DFT (r2SCAN) gives the nickel chromium telluride NiCr4Te4 (No. 215) a cell volume per atom of 22 Å³/atom.

DFT (r2SCAN) predicts that a GaSiSb(101) slab (No. 92) (remark: may be polar) has a surface energy per unit area of 0.9 J m-2.

HSE06+D3 predicts that calcium titanium silicate (No. 15) has a net magnetic moment μ of 0.0 μ_B/atom.

DFT (r2SCAN) predicts that the strontium aluminum oxide SrAlO3 (No. 221) has a net magnetic moment μ of 0.2 μ_B/atom.

hybrid DFT (HSE06) predicts that CuPd3O4 (Cmmm) (temperature: 300) (remark: without scattering by spins) has a lattice thermal conductivity along the most conductive direction at 300 K from the Boltzmann transport equation with HSE06 of 99.71 W/mK, a directionally averaged lattice thermal conductivity κL of the isotopically pure crystal at 300 K from the HSE06 phonon BTE of 95.56 W/mK, a lattice contribution to the a-axis thermal conductivity at 300 K (HSE06 + BTE) of 77.33 W/mK, a b-axis lattice thermal conductivity at 300 K (HSE06, phonon BTE) of 99.71 W/mK and a BTE-predicted c-direction phonon thermal conductivity κph at 300 K in HSE06 of 81.17 W/mK.

hybrid DFT (HSE06) predicts that the lithium bismuth indium sulfide Li2BiInS4 (No. 13) has a theoretical energy gap of 1.4 eV.

the Bethe-Salpeter equation for an X-ray absorption spectrum (on r2SCAN's bands) gives trifluorosulfonium tetrafluoroborate (No. 195) a σ_abs at the first S K-edge XAS peak (BSE) of 1.47 Mb.

DFT (r2SCAN) predicts that the (112) surface plane of magnesium platinum oxide MgPtO3 (No. 14) has a surface energy per unit area of 1.9 J m-2.

DFT (r2SCAN) predicts that the ytterbium zirconium antimonide YbZrSb (No. 129) has an enthalpy of formation of -0.9 eV/atom.

DFT (r2SCAN) gives NaCoGe2O6 (No. 12) a ρ_calc of 4.55 g/cm^3, an energy relative to the most stable decomposition products of 18 meV/atom and a cohesive energy of 4.78 eV/atom.

an optimally tuned hybrid (PBE-based, with a spin-orbit correction) predicts that the mercury vanadium oxide Hg3V2O6 (No. 2) has a theoretical Eg^dir − Eg (optimally tuned hybrid) of 0.50 eV.

DFT (PBEsol) gives the (321) surface of Nb6InSb (Pm-3) a surface energy per unit area of 2.2 J m-2.

DFT (r2SCAN) gives Hf4TaNbAl2 (Amm2) a shear elastic modulus of 52 GPa and an E-modulus of 138 GPa.

DFT (r2SCAN) predicts that the Li-Co-Ga compound Li4CoGa2 (No. 166) (no spin) has a theoretical energy gap of 0.0 eV.

DFT (PBEsol) predicts that the rubidium oxide Rb4O (No. 55) has a resistivity of a square wire of width 8 nm at 300 K of 34.4 μΩ·cm.

r2SCAN+rVV10 predicts that the (20-1) surface of GeSiH3 (C2/m) has an E_vac − E_VBM of 5.6 eV.